We ran r²SCAN on NiPtGe (nickel platinum germanide) in No. 129 and found that its density is 12.18 g/cm³, its energy above competing phases is 88 meV/atom, its cohesive energy is 5.02 eV/atom and its states at Fermi level is 0.45 per eV per atom.
We ran r2SCANh on PbNbSe2 (lead niobium selenide) in No. 187 and found that its density is 7.77 g/cm³.
We ran r²SCAN on MnNiP (manganese nickel phosphide) in No. 62 and found that its density is 6.72 g/cm³, its energy above competing phases is -60 meV/atom, its cohesive energy is 4.40 eV/atom and its states at Fermi level is 0.42 per eV per atom.
We ran r²SCAN on GaRhCl6 (gallium rhodium chloride) in No. 148 (without spin polarization) and found that its density is 3.88 g/cm³ and its cohesive energy is 2.93 eV/atom.
We ran r2SCAN+rVV10 on AgSe in C2/m and found that its density is 7.30 g/cm³, its energy above competing phases is 38 meV/atom, its cohesive energy is 3.00 eV/atom and its states at Fermi level is 0.38 per eV per atom.
When Ni2Pd2Bi3Sb in Pmm2 is calculated with r²SCAN, the density is 10.94 g/cm³, the energy above competing phases is 45 meV/atom, the cohesive energy is 3.54 eV/atom and the states at Fermi level is 0.47 per eV per atom.
We ran GGA-PBEsol on Mg2Hf2Pd intermetallic in No. 139 and found that its density is 8.54 g/cm³ and its states at Fermi level is 0.94 per eV per atom.
When NbON in P4/nmm is calculated with r2SCAN+D4, the density is 5.76 g/cm³.
When ZnNiO3 (zinc nickel oxide) in No. 148 is calculated with r²SCAN, the density is 6.10 g/cm³, the energy above competing phases is 23 meV/atom and the cohesive energy is 4.13 eV/atom.
When NiCu3As2 in P4mm is calculated with r²SCAN, the density is 8.22 g/cm³, the energy above competing phases is 138 meV/atom, the cohesive energy is 3.68 eV/atom and the states at Fermi level is 0.38 per eV per atom.
We ran r2SCAN+rVV10 on YbPtGe (ytterbium platinum germanide) in No. 62 and found that its density is 12.96 g/cm³, its energy above competing phases is 6 meV/atom, its cohesive energy is 5.26 eV/atom and its states at Fermi level is 0.96 per eV per atom.
We ran r²SCAN on Na3LaH2O2 in R-3m and found that its density is 3.22 g/cm³, its energy above competing phases is 37 meV/atom and its cohesive energy is 3.74 eV/atom.
When Ba3BiBO3 in P63/mmc is calculated with r2SCAN+rVV10, the density is 5.67 g/cm³, the energy above competing phases is -42 meV/atom and the cohesive energy is 5.54 eV/atom.
We ran GGA-PBE on KNi3Sn5 intermetallic in No. 191 and found that its density is 5.99 g/cm³, its energy above competing phases is 31 meV/atom, its cohesive energy is 3.65 eV/atom and its states at Fermi level is 0.63 per eV per atom.
We ran r²SCAN on NaLuO2 (sodium lutetium oxide) in No. 194 and found that its density is 7.21 g/cm³, its energy above competing phases is 25 meV/atom and its cohesive energy is 5.81 eV/atom.
When Sc3Ir intermetallic in No. 221 is calculated with GGA-PBE, the density is 6.90 g/cm³, the energy above competing phases is 266 meV/atom, the cohesive energy is 5.30 eV/atom and the states at Fermi level is 1.57 per eV per atom.